DFT results

According to r2SCAN+D4, rutile MgF$_2$(110) surface (13.1 Å thick film) has a surface energy of 0.9 J/m².